lutecium in P63/mmc, external pressure of 4 GPa
functional: DFT-PBEsol
dilatation ΔV/V: -6.783 %

CaMg2As2 in P-3m1, external pressure of 2 GPa
functional: DFT-PBEsol
dilatation ΔV/V: -3.448 %

HfSiO4 in I41/amd, at 3 GPa
functional: DFT-PBEsol
dilatation ΔV/V: -1.262 %

cassiterite (tin(IV) oxide), external pressure of 12 GPa
functional: DFT-PBEsol
dilatation ΔV/V: -5.414 %

T2-MgAl2C2, external pressure of 4 GPa
functional: DFT-PBEsol
dilatation ΔV/V: -2.755 %

cadmoselite (cadmium(II) selenide), external pressure of 4 GPa
functional: DFT-PBEsol
dilatation ΔV/V: -6.365 %

L10 PtZn in P4/mmm, at 5 GPa
functional: DFT-PBEsol
dilatation ΔV/V: -2.302 %

α-MgH2 in P42/mnm, at 5 GPa
functional: DFT-PBEsol
dilatation ΔV/V: -8.189 %

breithauptite (NiSb) in P63/mmc, at 20 GPa
functional: DFT-PBEsol
dilatation ΔV/V: -10.99 %

GaBP2 in P-4m2, at 3 GPa
functional: DFT-PBEsol
dilatation ΔV/V: -2.406 %

zirconium(IV) oxide in P42/nmc, external pressure of 2.5 GPa
functional: DFT-PBEsol
dilatation ΔV/V: -1.298 %

tetragonal platinous sulfide, external pressure of 6 GPa
functional: DFT-PBEsol
dilatation ΔV/V: -3.922 %

α-ditantalum carbide, external pressure of 9 GPa
functional: DFT-PBEsol
dilatation ΔV/V: -3.038 %

BaMg2Sb2 in P-3m1, external pressure of 4.5 GPa
functional: DFT-PBEsol
dilatation ΔV/V: -8.905 %

dibarium nitride in R-3m, external pressure of 0.5 GPa
functional: DFT-r2SCAN
dilatation ΔV/V: -2.363 %

AlBAs2 in P-4m2, external pressure of 6 GPa
functional: DFT-PBEsol
dilatation ΔV/V: -5.430 %